{"formula": "CoNiGeSi", "sg": "No. 31", "xc": "SCAN", "remark": "doubtful: it includes the strain energy of another functional's geometry", "formation energy [eV per atom]": -0.39}
{"formula": "Ba2Mg3Ge", "sg": "No. 166", "xc": "AM05", "formation energy [eV per atom]": -0.22}
{"formula": "LaBN2", "sg": "No. 166", "xc": "MS2", "remark": "doubtful: it includes the strain energy of another functional's geometry", "formation energy [eV per atom]": -1.34}
{"formula": "In3AlSbPAs2", "sg": "No. 8", "xc": "LDA", "remark": "doubtful: it includes the strain energy of another functional's geometry", "formation energy [eV per atom]": -0.20}